DFT results

reaction Ti(CH3NCH2)(N(CH3)2)* → Ti(N(CH3)2)* + CH3NCH2* on Si/Ti-terminated C54-TiSi2(131) (axes a < b < c)
functional: r²SCAN+rVV10//rev-vdW-DF2
remark: the same calculation in rev-vdW-DF2 missed its lab check; the barrier may be too low, as DFT didn't follow the whole path
forward barrier E_a,fwd, referenced to the adsorbed reactant: 1.82 eV

the reaction SiClOH* → OH* + SiCl* on Si-terminated Mo3Si(110)
functional: r²SCAN+rVV10//rev-vdW-DF2
remark: the same calculation in rev-vdW-DF2 missed its lab check
forward barrier E_a,fwd, referenced to the adsorbed reactant: 0.46 eV

fragmentation of surface-bound CNH into surface-bound NH and a carbon adatom on the silicon-terminated (011) face of MnP-type RhSi (axes chosen so that b < a < c)
functional: optB88-vdW//rev-vdW-DF2
remark: the same calculation in rev-vdW-DF2 missed its lab check; the barrier may be too low, as DFT didn't follow the whole path
forward barrier E_a,fwd, referenced to the adsorbed reactant: 2.32 eV

the reaction AlHCl2* → AlCl2* + H* on Al-terminated Al3Ta(110)
functional: optB88-vdW//rev-vdW-DF2
remark: the same calculation in rev-vdW-DF2 missed its lab check; the top lies below the separated reactants or products
forward barrier E_a,fwd, referenced to the adsorbed reactant: 0.55 eV
transition-state energy referenced to the vapour-phase reactant: -1.59 eV

breakdown of CH₃NCH already adsorbed on molybdenum (110) into CH₃N* and CH*
functional: r²SCAN+rVV10//rev-vdW-DF2
remark: the same calculation in rev-vdW-DF2 missed its lab check
forward barrier E_a,fwd, referenced to the adsorbed reactant: 0.85 eV

the reaction Al(CH3CH(CH2)CH3)I* → AlI* + CH3CH(CH2)CH3* on Al-terminated θ-CuAl2(001)
functional: rev-vdW-DF2
remark: this method missed its lab check
forward barrier E_a,fwd, referenced to the adsorbed reactant: 0.63 eV

loss of chlorine from Al(CH₃CH(CH₂)CH₃)2Cl* to form Al(CH₃CH(CH₂)CH₃)2* and Cl* on aluminum-terminated RuAl(100)
functional: rev-vdW-DF2
remark: this method missed its lab check
forward barrier E_a,fwd, referenced to the adsorbed reactant: 0.48 eV
transition-state energy referenced to the vapour-phase reactant: -1.56 eV

dissociation of adsorbed CHOH into adsorbed HCO and H on Ir(111)
functional: rev-vdW-DF2
remark: this method missed its lab check
forward barrier E_a,fwd, referenced to the adsorbed reactant: 0.39 eV

dissociation of adsorbed BBB into adsorbed B2 and B on Ru(0001)
functional: rev-vdW-DF2
remark: this method missed its lab check
forward barrier E_a,fwd, referenced to the adsorbed reactant: 0.82 eV

cyclo[C(CH₂CH₃)(SiCl₃)CHCHCHCH]* to cyclo[C(CH₂CH₃)(SiCl₂)CHCHCHCH]* + Cl* over Ru/Si-terminated CsCl-type RuSi(110)
functional: rev-vdW-DF2
remark: this method missed its lab check
forward barrier E_a,fwd, referenced to the adsorbed reactant: 0.55 eV
transition-state energy referenced to the vapour-phase reactant: -0.45 eV

Al(CH₃CH(CH₂)CH₃)2* → Al(CH₃CH(CH₂)CH₃)* + CH₃CH(CH₂)CH₃* on the Al/Rh-terminated RhAl(110) surface
functional: optB88-vdW//rev-vdW-DF2
remark: the same calculation in rev-vdW-DF2 missed its lab check
forward barrier E_a,fwd, referenced to the adsorbed reactant: 0.46 eV

surface reaction CH₃CNCH_ads → CH₂CNCH_ads + H_ads on IrAl(110), Al/Ir termination
functional: rev-vdW-DF2
remark: this method missed its lab check
forward barrier E_a,fwd, referenced to the adsorbed reactant: 1.09 eV

the reaction SiH2Cl2* → SiHCl2* + H* on Co/Si-terminated CoSi(100) precovered with 8.5 Cl per nm², 1.17 nm² cell
functional: r²SCAN+rVV10//rev-vdW-DF2
remark: the same calculation in rev-vdW-DF2 missed its lab check on clean surfaces' barriers; the surface itself rearranges; it may split as it lands; the energy of spin polarization is rev-vdW-DF2's; getting through the layer probably has a higher barrier; the slab's lower magnetic state isn't used; the top lies below the separated reactants or products
forward barrier E_a,fwd, referenced to the adsorbed reactant: 0.81 eV

reaction AlH(acac)* → Al(acac)* + H* on Al/Co-terminated CoAl(110), acac: acetylacetonate
functional: r²SCAN+rVV10//rev-vdW-DF2
remark: the same calculation in rev-vdW-DF2 missed its lab check; the slab's lower magnetic state isn't used
forward barrier E_a,fwd, referenced to the adsorbed reactant: 0.04 eV

reaction Rh(acac)(cod)* → Rh(cyclo[CH2CH2CHCHCH2CHCHCH])(acac)* + H* on Rh(111) precovered with 10.2 H per nm², 1.57 nm² cell, acac: acetylacetonate, cod: 1,5-cyclooctadiene
functional: RPBE//rev-vdW-DF2
remark: the reactant is unbound in this method, so this means little
forward barrier E_a,fwd, referenced to the adsorbed reactant: 1.27 eV

the reaction CH3CHCH2* → CH3CHCH* + H* on Hf/N-terminated HfN(100)
functional: optB88-vdW//rev-vdW-DF2
remark: the same calculation in rev-vdW-DF2 missed its lab check; the program warned about an electronic state
forward barrier E_a,fwd, referenced to the adsorbed reactant: 0.99 eV
transition-state energy referenced to the vapour-phase reactant: -0.13 eV

dissociation of adsorbed CH₃N into adsorbed CH₂N and H on Ni(111)
functional: rev-vdW-DF2
remark: this method missed its lab check
forward barrier E_a,fwd, referenced to the adsorbed reactant: 0.88 eV

elementary step CH₃C* + * → CH₃* + C* on Pt(111)
functional: rev-vdW-DF2
remark: this method missed its lab check
forward barrier E_a,fwd, referenced to the adsorbed reactant: 1.80 eV

the reaction CHCHCHC* → CCHCHC* + H* on N/Ti-terminated TiN(100)
functional: RPBE//rev-vdW-DF2
forward barrier E_a,fwd, referenced to the adsorbed reactant: 1.84 eV

dissociation step *CH₃NCH → *CH₃N + *CH on the (110) facet of NiAl terminated by both Al and Ni
functional: RPBE//rev-vdW-DF2
forward barrier E_a,fwd, referenced to the adsorbed reactant: 1.08 eV

SiH₂Cl_ads → SiH₂_ads + Cl_ads on silicon-terminated tetragonal MoSi₂(112)
functional: r²SCAN+rVV10//rev-vdW-DF2
remark: the same calculation in rev-vdW-DF2 missed its lab check; the saddle is mainly another motion than the bond's breaking
forward barrier E_a,fwd, referenced to the adsorbed reactant: 0.79 eV

the reaction CH3N(CH3)CH2CHN(CH2)CH2* → CH2CHN(CH2)CH2* + N(CH3)2* on Si-terminated NiSi2(111)
functional: optB88-vdW//rev-vdW-DF2
remark: the same calculation in rev-vdW-DF2 missed its lab check
forward barrier E_a,fwd, referenced to the adsorbed reactant: 0.95 eV

the reaction CH3C(O)CHC(CH)O* → CH3C(O)CHC(C)O* + H* on Si-terminated CoSi2(111)
functional: optB88-vdW//rev-vdW-DF2
remark: the same calculation in rev-vdW-DF2 missed its lab check; the surface itself rearranges
forward barrier E_a,fwd, referenced to the adsorbed reactant: 0.96 eV

decomposition of adsorbed Ti(CH₃CH(CH₂)CH₃)Cl₃ into adsorbed TiCl₃ and adsorbed CH₃CH(CH₂)CH₃ on the Al-terminated (110) surface of Al₃Ti
functional: optB88-vdW//rev-vdW-DF2
remark: the same calculation in rev-vdW-DF2 missed its lab check
forward barrier E_a,fwd, referenced to the adsorbed reactant: 0.59 eV